Simulation summary

According to DFT-PBEsol, Al substituting for Ga in ZrNbGa (space group I4/mmm) (1 in 10) has a density of states within about 0.4 eV of the Fermi level of 0.776 states/eV per atom.
According to DFT-HSE06, Vac_{Cd} (q = 0) (site 3 of 3) in trigonal ordered Mg0.25Cd0.75S0.75Se0.25 (space group P3m1) (supercell size: 32 atoms) (remark: doubtful: the moment doesn't fit the electron count, so bands are partly filled on this k-mesh) has a calculated widest gap near the Fermi level of 1.653 eV, a calculated gap between filled and empty levels of 0.000 eV, a net spin moment of the cell of 1 μB and a largest spin moment on one atom of 0.217 μB.
At the DFT-HSE06 level, B_{C} in monoclinic CdC2O4 (space group P2_1/c) (1 out of 8) shows a lattice constant a of 6.013 Å, a lattice constant b of 5.424 Å, a lattice constant c of 6.490 Å, a mean distance from the doped site to its 2 nearest neighbours of 1.292 Å and a change in volume per atom of 1.504 %.
According to DFT-PBEsol, monoclinic Pt3CoPd4Fe (space group Cm) has a volume of 14.1 Å³/atom.
According to DFT-PBEsol, monoclinic Hf3Fe2Si4 (space group C2/m) has a lowest optical phonon at the zone centre (negative if imaginary) of 95.89 cm⁻¹.
At the DFT-HSE06 level, the orthorhombic FeTlBr3(001) surface (space group Pnma) (15.1 Å thick) shows a calculated band gap of 3.29 eV.
At the DFT-r2SCAN level, the tetragonal Ga2CuPtCa(100) surface (space group I-4m2) (6.2 Å thick) shows a work function of 3.77 eV.
According to AM05, Vac_{Ag} (q = 0) (next to 9 Ag and 3 Au) in trigonal AlAg7Au3 (space group P3) (supercell size: 33 atoms) has a density of states within about 0.4 eV of the Fermi level of 0.281 states/eV per atom.
According to DFT-PBEsol, the (100) surface of TiWO3 (space group C2/m) (20.8 Å film) has a surface energy of 1.33 J/m2.
At the DFT-r2SCAN level, Ti_{i} (q = 0) in orthorhombic InPd2Ti2Sb (space group Fdd2) (supercell size: 24 atoms) (remark: doubtful: the moment doesn't fit the electron count, so bands are partly filled on this k-mesh) shows a net spin moment of the cell of 3.889 μB and a largest spin moment on one atom of 1.391 μB.
At the DFT-PBEsol level, the monoclinic RuO2(001) surface (space group C2/m) (10.8 Å thick) shows a work function of 5.45 eV. As measured, RuO2 (P42/mnm) has a work function of 4.9 eV.
At the SevenNet-l3i5 (machine-learned potential) level, Lu_{Y} in hexagonal Zn3Ni2Y (space group P6/mmm) (1 out of 6) shows a substitution energy of 0.07 eV.
At the DFT-r2SCAN level, the trigonal PdRh2(0001) surface (space group P-3m1) (13.2 Å thick) shows a surface energy of 2.49 J/m2.
At the DFT (LDA) level, triclinic CdRbGeAs2 (space group P-1) (remark: doubtful: it includes the strain energy of another functional's geometry) shows an energy of formation of -0.29 eV/atom.
According to rVV10, a 2D sheet of monoclinic ordered Hf0.25Zr0.25Ti0.5S2 (space group C2/m) (thickness 1 layer) has a hole mass (harmonic mean over directions) of 0.206 m_e.
According to DFT-PBEsol, Cd_{Mg} (12-fold site) in tetragonal Mg2Ge (space group P4/nmm) (1 out of 16) has a substitution energy of 0.34 eV.